Computed values

Formula & Space group & Method & D(E$_{F}$) [per eV per atom] \\
\hline
Sc2ZrB6 & P6/mmm & r2SCAN meta-GGA & 0.25 \\
UHfN$_{2}$ & #166 & r2SCAN meta-GGA & 0.33 \\
Sc2Mg2Au3 & R-3m & r2SCAN meta-GGA & 0.58 \\
La$_{5}$GeBi$_{2}$ & #55 & r2SCAN+rVV10 & 0.91 \\
Sc12Ni6In & Im-3 & r2SCAN meta-GGA & 0.88 \\
Sr$_{3}$IrIn & #59 & r2SCAN meta-GGA & 0.76 \\
LaRhIrP$_{2}$ & #129 & r2SCAN meta-GGA & 0.49 \\
TiPd$_{3}$Cu & #63 & r2SCAN meta-GGA & 0.40 \\
ScZrAuZn & Pmm2 & r2SCAN meta-GGA & 0.54 \\
U$_{3}$HfSb$_{5}$ & #193 & r2SCAN+rVV10 & 0.59 \\
Mg$_{6}$Rh$_{5}$Pd & #65 & r2SCAN meta-GGA & 0.45 \\
YSc2AlN & P4/mmm & r2SCAN meta-GGA & 0.47 \\
Ti2TaS6 & P-31m & r2SCAN+rVV10 & 0.40 \\
La$_{2}$Co$_{2}$Sn$_{2}$C & #12 & r2SCAN meta-GGA & 0.57 \\
Ca$_{2}$CuGa$_{2}$ & #12 & r2SCAN meta-GGA & 0.49 \\
Ta$_{3}$WCr$_{8}$ & #156 & r2SCAN meta-GGA & 0.93 \\